PET-OMat-S (machine-learned potential) predicts that CuNiO₂ (space group #12) (under biaxial strain of -0.5% in the (001) plane) has a ΔE vs. the undeformed cell of 0.429 meV per atom and a ⟨σ∥⟩ (tension positive) of -1.364 GPa.
PBEsol gives K2AgSb (space group Cmcm) (-2.25% uniaxial strain along [100]) a ΔE vs. the undeformed cell of 2.046 meV per atom and a σ_uniaxial (tensile > 0) of -0.898 GPa.
r2SCAN predicts that LaCu4In (space group F-43m) (+2% biaxial strain in the (001) plane, other dimensions held) has a ΔE vs. the undeformed cell of 8.573 meV per atom and a ⟨σ∥⟩ (tension positive) of 3.920 GPa.
AM05 predicts that LuIr (space group #194) (uniaxially strained by -2.4% along [0001]) (remark: doubtful) has a ΔE vs. the undeformed cell of 4.517 meV per atom.